Simulation summary

LaEuAs (No. 139) by DFT-r2SCAN → net spin moment 2.54 μB/atom
BaMn3O4 (No. 12) by r²SCAN+U → theoretical Eg^dir 1.42 eV
La2ScMoO6 (P21/c), double counting: following, kelvin: 600 by PBEsol+DMFT at 600 K → magnetic-ion character at the poorer band edge in DMFT, set to 0 if gapless or if a wide band determines the gap 74 %
cesium lithium tungstate (CsLiWO4) (No. 82) by r²SCAN0 → ΔEf -2.38 eV atom⁻¹